DFT results

compound	system	method	largest shift in position of a sheet atom [angstrom]
one H2O molecule on free-standing graphene with a 16-atom hole (four rings, fused as in pyrene) whose 10 rim atoms each carry one F	at its physisorption site	r²SCAN+rVV10	0.04